In2Se (space group No. 164)
functional: HSE06+D3
net magnetic moment: 0.00 μB per atom

AlO3Sc (space group No. 185)
functional: HSE06 hybrid DFT
computed least direct gap: 6.34 eV
density: 3.90 g/cm³
energy above competing phases: 15 meV/atom
observed: AlO3Sc (perovskite, Pnma): density = 4.28 g/cm³

Cd4GeSe6 (space group Cc)
functional: r2SCAN+rVV10
bulk modulus: 38 GPa

wollastonite (CaO3Si) (space group No. 2)
functional: r2SCANh
computed least direct gap: 6.62 eV
density: 2.93 g/cm³
energy above competing phases: -28 meV/atom
observed: density = 2.909 g/cm³ (wollastonite, at STP)

RbSb2Se4 (space group No. 2)
functional: r2SCAN meta-GGA
shear modulus: 9 GPa
Young's modulus: 21 GPa

Li3Ni5O10 (space group No. 1)
functional: r2SCAN+U
free path beyond which half of the heat is carried at 300 K by the Boltzmann equation in r2SCAN+U: 27.0 nm
share of the heat-carrying phonons' scattering that is by four-phonon collisions at 300 K by the Boltzmann equation in r2SCAN+U: 5.8 %

B2O4Sr (space group No. 60)
functional: AMSET without the carriers' screening of phonons (r2SCAN's bands fitted to HSE06's, with spin-orbit coupling)
mobility of electrons at 900 K by AMSET: 4 cm²/(V s)
peak power factor with electrons at 900 K by AMSET: 1.7 μW/(cm K²)
Seebeck coefficient with 10¹⁹ electrons per cm³ at 900 K by AMSET: -348 μV/K
peak figure of merit with electrons at 900 K for an assumed lattice: 0.13
mobility of electrons at 900 K by AMSET along the second-best axis: 4 cm²/(V s)
rate at which polar phonons scatter electrons in the pure crystal at 900 K: 757.4 per ps

Co4GaGeMn2 (space group No. 123)
functional: r2SCAN meta-GGA
density: 8.85 g/cm³
energy above competing phases: -5 meV/atom
cohesive energy: 4.25 eV/atom
states at Fermi level: 0.46 per eV per atom

Mn4O9Ta2 (space group No. 165)
functional: r2SCAN meta-GGA
volume: 11.6 Å³ per atom

BaNb2O8Sr2 (space group No. 166)
functional: HSE06 hybrid DFT
volume: 16.2 Å³ per atom

FeLi4Ni3O16P4 (space group No. 6)
functional: r2SCAN+U
net magnetic moment: 0.07 μB per atom

Si2Te (space group No. 63)
functional: r2SCAN+D4, for the best-conducting or the mean polarisation
photon energy at which transitions between bands give an ε2 of 1 for the best-conducting or the mean polarisation: 1.03 eV

B3Rh7 (space group No. 186)
functional: r2SCAN meta-GGA
phonon-limited resistivity at 300 K along the best direction in r2SCAN, with any correction for spin-orbit coupling: 104.70 μΩ cm

AlFeMn (space group No. 129)
functional: r2SCAN meta-GGA
density: 5.70 g/cm³
energy above competing phases: 45 meV/atom
cohesive energy: 4.02 eV/atom
states at Fermi level: 0.51 per eV per atom

Al2Te4O11 (space group P21/c)
functional: r2SCANh
remark: without LO-TO splitting
highest zone-center phonon frequency: 866 cm⁻¹

ErTl (space group Cmcm)
functional: r2SCAN meta-GGA
density: 11.27 g/cm³
energy above competing phases: -15 meV/atom
states at Fermi level: 0.69 per eV per atom

Mn3NRh antiperovskite
functional: r2SCAN meta-GGA
largest atomic moment: 3.17 μB
magnetisation: 0.00 T
size of the spin polarisation at Fermi level: 0.00 %
lead of parallel spins over the best other order: -193 meV per magnetic atom

Mg3NZr3 (space group No. 227)
functional: r2SCAN meta-GGA
bulk modulus: 96 GPa

Cu2ZnSiTe4 (space group I-4)
functional: r2SCAN+rVV10
lattice thermal conductivity in its best direction at 300 K by the Boltzmann equation in r2SCAN: 8.83 W/(m K)

Ag2GeHgS3Se(230) slab (space group No. 31)
functional: r2SCAN meta-GGA
remark: perhaps lowered by a distortion
surface energy: 0.23 J/m²

Hf3ZrO8 (space group P1)
functional: r2SCAN meta-GGA
density: 9.00 g/cm³
energy above competing phases: 0 meV/atom
cohesive energy: 7.75 eV/atom

Ag2CuSbSe4 (space group No. 82)
functional: r2SCAN+rVV10
formation energy: -0.15 eV per atom

Cd3O2Sc9 (space group No. 164)
functional: r2SCAN meta-GGA
bulk modulus: 85 GPa

S4Sc3 (space group No. 65)
functional: r2SCAN meta-GGA
bulk modulus: 78 GPa